compound & system & functional & remark & result \\
\hline
amorphous Ga-Zn oxide (Ga:Zn = 5:1) & O atom (neighbours Ga at 1.84 Å (which has 4 O), Ga at 1.95 Å (4 O), Ga at 2.09 Å (4 O); 1.99 Å from the defect) at an O vacancy (charge +2; the missing O was bonded to 3 Ga; nearest metals Ga at 1.7 Å, Ga at 2.4 Å, Ga at 2.7 Å, Ga at 2.9 Å and Ga at 3.2 Å), 1 eV broadening, energy scale calibrated to ZnO's measured peak & r2SCAN with a full core hole & such values missed their lab check; a learned potential made the glass & onset of the O K-edge absorption (where the cross-section reaches 0.25 Mb) 532.38 eV; centroid of the O K-edge absorption (over 528 to 548 eV) 538.32 eV; peak energy of the O K-edge absorption (1st of 4 peaks) 533.5 eV; peak energy of the O K-edge absorption (2nd of 4 peaks) 534.7 eV; peak energy of the O K-edge absorption (3rd of 4 peaks) 537.3 eV; peak energy of the O K-edge absorption (4th of 4 peaks) 540.9 eV \\
amorphous In-Ga-Zn oxide (In:Ga:Zn = 5:1:6) & O atom (neighbours In at 2.03 Å (which has 5 O), In at 2.08 Å (3 O), In at 2.09 Å (5 O); 2.55 Å from the defect) at an O vacancy (charge 0; the missing O was bonded to 3 In; nearest metals In at 1.5 Å, In at 2.2 Å, In at 2.6 Å, In at 3.5 Å and Zn at 3.5 Å), 1 eV broadening, energy scale calibrated to ZnO's measured peak & LAK with a full core hole on r2SCAN geometries & such values missed their lab check; a learned potential made the glass; includes a lasting rearrangement of the glass & onset of the O K-edge absorption (where the cross-section reaches 0.25 Mb) 530.88 eV; centroid of the O K-edge absorption (over 528 to 548 eV) 538.65 eV; peak energy of the O K-edge absorption (1st of 4 peaks) 532.3 eV; peak energy of the O K-edge absorption (2nd of 4 peaks) 538.4 eV; peak energy of the O K-edge absorption (3rd of 4 peaks) 540.7 eV; peak energy of the O K-edge absorption (4th of 4 peaks) 543.5 eV \\
amorphous indium gallium zinc oxide with an atomic ratio of In:Ga:Zn = 1:1:2 & O atom (neighbours Ga at 1.84 Å (which has 4 O), Zn at 1.91 Å (4 O), Zn at 1.93 Å (4 O)), defect-free, quenched sample 5, 1 eV broadening, energy scale calibrated to ZnO's measured peak & r2SCAN with half a core hole & such values missed their lab check; a learned potential made the glass & onset of the O K-edge absorption (where the cross-section reaches 0.25 Mb) 532.06 eV; centroid of the O K-edge absorption (over 528 to 548 eV) 538.98 eV; peak energy of the O K-edge absorption (the only peak) 538.0 eV \\
InGaZnO4 (amorphous, low density, 5.53 g/cm³) & O atom (neighbours Ga at 1.83 Å (which has 4 O), Ga at 1.86 Å (4 O), In at 2.25 Å (6 O)), defect-free, quenched sample 5, 1 eV broadening, energy scale calibrated to ZnO's measured peak & LAK with a full core hole on r2SCAN geometries & such values missed their lab check; a learned potential made the glass & onset of the O K-edge absorption (where the cross-section reaches 0.25 Mb) 532.30 eV; centroid of the O K-edge absorption (over 528 to 548 eV) 538.64 eV; peak energy of the O K-edge absorption (1st of 4 peaks) 534.6 eV; peak energy of the O K-edge absorption (2nd of 4 peaks) 538.9 eV; peak energy of the O K-edge absorption (3rd of 4 peaks) 541.9 eV; peak energy of the O K-edge absorption (4th of 4 peaks) 544.1 eV \\
amorphous indium gallium zinc oxide with an atomic ratio of In:Ga:Zn = 1:3:2 & O atom (neighbours Ga at 1.87 Å (which has 4 O), Zn at 2.02 Å (5 O), Zn at 2.04 Å (4 O)), defect-free, quenched sample 7, 1 eV broadening, energy scale calibrated to ZnO's measured peak & r2SCAN with half a core hole & such values missed their lab check; a learned potential made the glass & onset of the O K-edge absorption (where the cross-section reaches 0.25 Mb) 531.93 eV; centroid of the O K-edge absorption (over 528 to 548 eV) 538.93 eV; peak energy of the O K-edge absorption (1st of 4 peaks) 534.2 eV; peak energy of the O K-edge absorption (2nd of 4 peaks) 537.1 eV; peak energy of the O K-edge absorption (3rd of 4 peaks) 541.5 eV; peak energy of the O K-edge absorption (4th of 4 peaks) 546.7 eV \\
Ga2O3 (amorphous) & O atom (of a hydroxyl; neighbours Ga at 2.05 Å (which has 6 O), Ga at 2.12 Å (5 O), Ga at 2.19 Å (5 O); H at 0.979 Å; 0.98 Å from the defect) at interstitial H (charge +1; as a hydroxyl; nearest metals Ga at 2.5 Å, Ga at 2.5 Å, Ga at 2.6 Å, Ga at 2.8 Å and Ga at 2.8 Å), 1 eV broadening, energy scale calibrated to ZnO's measured peak & r2SCAN with a full core hole & such values missed their lab check; a learned potential made the glass & onset of the O K-edge absorption (where the cross-section reaches 0.25 Mb) 534.30 eV; centroid of the O K-edge absorption (over 528 to 548 eV) 539.46 eV; peak energy of the O K-edge absorption (the only peak) 536.6 eV \\
amorphous indium gallium zinc oxide with an atomic ratio of In:Ga:Zn = 2:3:1 & O atom (neighbours Ga at 1.88 Å (which has 5 O), Ga at 1.89 Å (5 O), In at 2.21 Å (6 O)), defect-free, quenched sample 6, 1 eV broadening, energy scale calibrated to ZnO's measured peak & LAK with a full core hole on r2SCAN geometries & such values missed their lab check; a learned potential made the glass & onset of the O K-edge absorption (where the cross-section reaches 0.25 Mb) 532.19 eV; centroid of the O K-edge absorption (over 528 to 548 eV) 538.66 eV; peak energy of the O K-edge absorption (1st of 2 peaks) 533.9 eV; peak energy of the O K-edge absorption (2nd of 2 peaks) 540.5 eV \\
amorphous indium gallium zinc oxide with an atomic ratio of In:Ga:Zn = 1:3:6 & O atom (neighbours Ga at 1.86 Å (which has 4 O), Zn at 1.97 Å (5 O), Zn at 2.03 Å (4 O), Zn at 2.07 Å (4 O)), defect-free, quenched sample 6, 1 eV broadening, energy scale calibrated to ZnO's measured peak & LAK with a full core hole on r2SCAN geometries & such values missed their lab check; a learned potential made the glass & onset of the O K-edge absorption (where the cross-section reaches 0.25 Mb) 532.61 eV; centroid of the O K-edge absorption (over 528 to 548 eV) 538.54 eV; peak energy of the O K-edge absorption (the only peak) 536.6 eV \\
amorphous indium gallium oxide with an atomic In:Ga ratio of 1:5 & O atom (neighbours Ga at 1.93 Å (which has 4 O), Ga at 1.96 Å (4 O), Ga at 2.00 Å (5 O); 1.98 Å from the defect) at an O vacancy (charge +2; the missing O was bonded to 3 Ga; nearest metals Ga at 1.8 Å, Ga at 2.0 Å, Ga at 2.3 Å, Ga at 2.5 Å and Ga at 3.2 Å), 1 eV broadening, energy scale calibrated to ZnO's measured peak & r2SCAN with a full core hole & such values missed their lab check; a learned potential made the glass; includes a lasting rearrangement of the glass & onset of the O K-edge absorption (where the cross-section reaches 0.25 Mb) 532.58 eV; centroid of the O K-edge absorption (over 528 to 548 eV) 538.39 eV; peak energy of the O K-edge absorption (1st of 2 peaks) 534.0 eV; peak energy of the O K-edge absorption (2nd of 2 peaks) 538.0 eV \\
amorphous indium gallium zinc oxide with an atomic ratio of In:Ga:Zn = 4:2:3 & O atom (neighbours Ga at 1.89 Å (which has 4 O), Zn at 1.97 Å (4 O), In at 2.13 Å (5 O), In at 2.21 Å (5 O); 2.91 Å from the defect) at an O vacancy (charge +2; the missing O was bonded to 1 In, 1 Ga and 2 Zn; nearest metals Zn at 2.1 Å, In at 2.5 Å, Ga at 2.6 Å, Zn at 2.7 Å and Zn at 3.5 Å), 1 eV broadening, energy scale calibrated to ZnO's measured peak & r2SCAN with a full core hole & such values missed their lab check; a learned potential made the glass; includes a lasting rearrangement of the glass & onset of the O K-edge absorption (where the cross-section reaches 0.25 Mb) 532.72 eV; centroid of the O K-edge absorption (over 528 to 548 eV) 538.45 eV; peak energy of the O K-edge absorption (the only peak) 535.3 eV \\
amorphous indium zinc oxide with an atomic In:Zn ratio of 2:1 & O atom (neighbours Zn at 1.93 Å (which has 4 O), Zn at 2.07 Å (3 O), In at 2.16 Å (6 O), In at 2.41 Å (6 O); 3.54 Å from the defect) at an O vacancy (charge 0; the missing O was bonded to 1 In and 2 Zn; nearest metals Zn at 1.7 Å, In at 1.8 Å, Zn at 2.4 Å, In at 3.5 Å and In at 3.5 Å), 1 eV broadening, energy scale calibrated to ZnO's measured peak & LAK with a full core hole on r2SCAN geometries & such values missed their lab check; a learned potential made the glass; includes a lasting rearrangement of the glass & onset of the O K-edge absorption (where the cross-section reaches 0.25 Mb) 531.41 eV; centroid of the O K-edge absorption (over 528 to 548 eV) 538.38 eV; peak energy of the O K-edge absorption (1st of 5 peaks) 533.2 eV; peak energy of the O K-edge absorption (2nd of 5 peaks) 538.0 eV; peak energy of the O K-edge absorption (3rd of 5 peaks) 539.6 eV; peak energy of the O K-edge absorption (4th of 5 peaks) 541.7 eV \\
amorphous indium gallium oxide with an atomic In:Ga ratio of 1:2 & O atom (neighbours Ga at 1.81 Å (which has 4 O), Ga at 1.85 Å (4 O), Ga at 1.91 Å (4 O)), defect-free, quenched sample 7, 1 eV broadening, energy scale calibrated to ZnO's measured peak & LAK with a full core hole on r2SCAN geometries & such values missed their lab check; a learned potential made the glass & onset of the O K-edge absorption (where the cross-section reaches 0.25 Mb) 532.95 eV; centroid of the O K-edge absorption (over 528 to 548 eV) 539.00 eV; peak energy of the O K-edge absorption (1st of 3 peaks) 534.4 eV; peak energy of the O K-edge absorption (2nd of 3 peaks) 537.8 eV; peak energy of the O K-edge absorption (3rd of 3 peaks) 546.7 eV \\
amorphous indium zinc oxide with an atomic In:Zn ratio of 1:3 & O atom (of a hydroxyl; neighbours Zn at 1.94 Å (which has 4 O), In at 2.06 Å (6 O); H at 0.999 Å; 1.0 Å from the defect) at interstitial H (charge +1; as a hydroxyl; nearest metals Zn at 2.3 Å, Zn at 2.5 Å, In at 2.6 Å, In at 2.9 Å and Zn at 2.9 Å), 1 eV broadening, energy scale calibrated to ZnO's measured peak & r2SCAN with a full core hole & such values missed their lab check; a learned potential made the glass; includes a lasting rearrangement of the glass & onset of the O K-edge absorption (where the cross-section reaches 0.25 Mb) 533.15 eV; centroid of the O K-edge absorption (over 528 to 548 eV) 539.62 eV; peak energy of the O K-edge absorption (the only peak) 538.9 eV \\
amorphous gallium zinc oxide with an atomic Ga:Zn ratio of 2:1 & O atom (neighbours Ga at 1.80 Å (which has 4 O), Zn at 1.91 Å (4 O), Ga at 1.99 Å (5 O)), defect-free, quenched sample 3, 1 eV broadening, energy scale calibrated to ZnO's measured peak & LAK with a full core hole on r2SCAN geometries & such values missed their lab check; a learned potential made the glass & onset of the O K-edge absorption (where the cross-section reaches 0.25 Mb) 531.89 eV; centroid of the O K-edge absorption (over 528 to 548 eV) 538.89 eV; peak energy of the O K-edge absorption (1st of 4 peaks) 534.1 eV; peak energy of the O K-edge absorption (2nd of 4 peaks) 536.4 eV; peak energy of the O K-edge absorption (3rd of 4 peaks) 539.6 eV; peak energy of the O K-edge absorption (4th of 4 peaks) 543.8 eV \\
In2O3 (amorphous) & O atom (neighbours In at 2.05 Å (which has 4 O), In at 2.09 Å (5 O), In at 2.10 Å (6 O); 2.91 Å from the defect) at an O vacancy (charge 0; the missing O was bonded to 4 In; nearest metals In at 1.9 Å, In at 2.1 Å, In at 2.3 Å, In at 2.8 Å and In at 3.9 Å), 1 eV broadening, energy scale calibrated to ZnO's measured peak & LAK with a full core hole on r2SCAN geometries & such values missed their lab check; a learned potential made the glass; the structure isn't a minimum in HSE06; it may ionize in a larger cell & onset of the O K-edge absorption (where the cross-section reaches 0.25 Mb) 530.91 eV; centroid of the O K-edge absorption (over 528 to 548 eV) 538.44 eV; peak energy of the O K-edge absorption (1st of 2 peaks) 533.8 eV; peak energy of the O K-edge absorption (2nd of 2 peaks) 538.4 eV \\
amorphous indium zinc oxide with an atomic In:Zn ratio of 5:1 & O atom (neighbours Zn at 2.01 Å (which has 4 O), In at 2.09 Å (6 O), In at 2.13 Å (6 O), In at 2.35 Å (6 O)), defect-free, quenched sample 1, 1 eV broadening, energy scale calibrated to ZnO's measured peak & r2SCAN with half a core hole & such values missed their lab check; a learned potential made the glass & onset of the O K-edge absorption (where the cross-section reaches 0.25 Mb) 531.81 eV; centroid of the O K-edge absorption (over 528 to 548 eV) 538.27 eV; peak energy of the O K-edge absorption (1st of 2 peaks) 533.6 eV; peak energy of the O K-edge absorption (2nd of 2 peaks) 538.2 eV \\
amorphous indium gallium oxide with an atomic In:Ga ratio of 3:1 & O atom (neighbours Ga at 1.91 Å (which has 4 O), In at 2.25 Å (5 O), In at 2.26 Å (5 O), In at 2.53 Å (6 O); 3.18 Å from the defect) at an O vacancy (charge +2; the missing O was bonded to 2 In and 2 Ga; nearest metals Ga at 2.3 Å, In at 2.3 Å, Ga at 2.4 Å, In at 2.6 Å and Ga at 3.4 Å), 1 eV broadening, energy scale calibrated to ZnO's measured peak & r2SCAN with half a core hole & such values missed their lab check; a learned potential made the glass; includes a lasting rearrangement of the glass & onset of the O K-edge absorption (where the cross-section reaches 0.25 Mb) 531.65 eV; centroid of the O K-edge absorption (over 528 to 548 eV) 537.96 eV; peak energy of the O K-edge absorption (1st of 2 peaks) 533.7 eV; peak energy of the O K-edge absorption (2nd of 2 peaks) 537.9 eV \\
amorphous indium gallium oxide with an atomic In:Ga ratio of 2:1 & O atom (neighbours Ga at 1.83 Å (which has 4 O), In at 2.12 Å (6 O), In at 2.18 Å (6 O)), defect-free, quenched sample 1, 1 eV broadening, energy scale calibrated to ZnO's measured peak & r2SCAN with half a core hole & such values missed their lab check; a learned potential made the glass & onset of the O K-edge absorption (where the cross-section reaches 0.25 Mb) 531.80 eV; centroid of the O K-edge absorption (over 528 to 548 eV) 538.62 eV; peak energy of the O K-edge absorption (1st of 3 peaks) 533.2 eV; peak energy of the O K-edge absorption (2nd of 3 peaks) 536.9 eV; peak energy of the O K-edge absorption (3rd of 3 peaks) 539.3 eV \\
amorphous indium zinc oxide with an atomic In:Zn ratio of 1:2 & O atom (neighbours In at 2.13 Å (which has 6 O), In at 2.17 Å (5 O), In at 2.27 Å (6 O), In at 2.27 Å (6 O)), defect-free, quenched sample 3, 1 eV broadening, energy scale calibrated to ZnO's measured peak & LAK with a full core hole on r2SCAN geometries & such values missed their lab check; a learned potential made the glass & onset of the O K-edge absorption (where the cross-section reaches 0.25 Mb) 531.34 eV; centroid of the O K-edge absorption (over 528 to 548 eV) 538.26 eV; peak energy of the O K-edge absorption (1st of 3 peaks) 533.1 eV; peak energy of the O K-edge absorption (2nd of 3 peaks) 538.4 eV; peak energy of the O K-edge absorption (3rd of 3 peaks) 543.4 eV \\
amorphous gallium zinc oxide with an atomic Ga:Zn ratio of 1:2 & O atom (of a hydroxyl; neighbours Ga at 1.88 Å (which has 4 O), Zn at 1.98 Å (4 O), Zn at 2.24 Å (5 O); H at 1.003 Å; 1.0 Å from the defect) at interstitial H (charge +1; as a hydroxyl; nearest metals Ga at 2.4 Å, Zn at 2.5 Å, Zn at 2.5 Å, Zn at 2.6 Å and Zn at 2.8 Å), 1 eV broadening, energy scale calibrated to ZnO's measured peak & LAK with a full core hole on r2SCAN geometries & such values missed their lab check; a learned potential made the glass; includes a lasting rearrangement of the glass & onset of the O K-edge absorption (where the cross-section reaches 0.25 Mb) 534.32 eV; centroid of the O K-edge absorption (over 528 to 548 eV) 539.63 eV; peak energy of the O K-edge absorption (1st of 2 peaks) 536.8 eV; peak energy of the O K-edge absorption (2nd of 2 peaks) 539.6 eV \\
amorphous In-Ga-Zn oxide (In:Ga:Zn = 1:4:1) & O atom (neighbours Ga at 1.81 Å (which has 4 O), Ga at 1.90 Å (3 O), Ga at 2.04 Å (5 O); 2.89 Å from the defect) at an O vacancy (charge 0; the missing O was bonded to 1 In and 2 Ga; nearest metals Ga at 1.3 Å, Ga at 1.6 Å, In at 2.2 Å, In at 3.4 Å and Ga at 3.4 Å), 1 eV broadening, energy scale calibrated to ZnO's measured peak & r2SCAN with half a core hole & such values missed their lab check; a learned potential made the glass & onset of the O K-edge absorption (where the cross-section reaches 0.25 Mb) 532.29 eV; centroid of the O K-edge absorption (over 528 to 548 eV) 539.03 eV; peak energy of the O K-edge absorption (1st of 3 peaks) 535.1 eV; peak energy of the O K-edge absorption (2nd of 3 peaks) 537.1 eV; peak energy of the O K-edge absorption (3rd of 3 peaks) 543.8 eV \\
amorphous indium zinc oxide with an atomic In:Zn ratio of 1:5 & O atom (neighbours Zn at 1.96 Å (which has 4 O), Zn at 1.97 Å (4 O), Zn at 2.09 Å (5 O), In at 2.10 Å (5 O)), defect-free, quenched sample 4, 1 eV broadening, energy scale calibrated to ZnO's measured peak & LAK with a full core hole on r2SCAN geometries & such values missed their lab check; a learned potential made the glass & onset of the O K-edge absorption (where the cross-section reaches 0.25 Mb) 531.66 eV; centroid of the O K-edge absorption (over 528 to 548 eV) 538.85 eV; peak energy of the O K-edge absorption (1st of 4 peaks) 534.3 eV; peak energy of the O K-edge absorption (2nd of 4 peaks) 538.0 eV; peak energy of the O K-edge absorption (3rd of 4 peaks) 542.1 eV; peak energy of the O K-edge absorption (4th of 4 peaks) 546.0 eV \\
amorphous indium gallium zinc oxide with an atomic ratio of In:Ga:Zn = 10:1:1 & O atom (neighbours Ga at 1.94 Å (which has 5 O), In at 2.06 Å (5 O), In at 2.11 Å (6 O)), defect-free, quenched sample 4, rearranged to a lower form, 1 eV broadening, energy scale calibrated to ZnO's measured peak & r2SCAN with half a core hole & such values missed their lab check; a learned potential made the glass & onset of the O K-edge absorption (where the cross-section reaches 0.25 Mb) 531.13 eV; centroid of the O K-edge absorption (over 528 to 548 eV) 538.64 eV; peak energy of the O K-edge absorption (1st of 2 peaks) 534.3 eV; peak energy of the O K-edge absorption (2nd of 2 peaks) 541.2 eV \\
amorphous indium gallium zinc oxide with an atomic ratio of In:Ga:Zn = 2:1:1 & O atom (neighbours Ga at 1.85 Å (which has 5 O), Zn at 1.90 Å (4 O), In at 2.21 Å (6 O)), defect-free, quenched sample 8, 1 eV broadening, energy scale calibrated to ZnO's measured peak & r2SCAN with a full core hole & such values missed their lab check; a learned potential made the glass & onset of the O K-edge absorption (where the cross-section reaches 0.25 Mb) 531.93 eV; centroid of the O K-edge absorption (over 528 to 548 eV) 538.42 eV; peak energy of the O K-edge absorption (1st of 3 peaks) 535.5 eV; peak energy of the O K-edge absorption (2nd of 3 peaks) 538.8 eV; peak energy of the O K-edge absorption (3rd of 3 peaks) 544.5 eV \\